Simulation summary

TlBi2O4Br (P4/nmm, tetragonal)
functional: r2SCAN+rVV10
remark: the magnetic order is undecided
largest atomic magnetic moment: 0.07 Bohr magnetons
magnetic polarization J: 0.01 T
magnitude of the spin polarization at the Fermi level: 54 %
FM stabilisation energy against the most favourable competing order: 0.0 meV per magnetic atom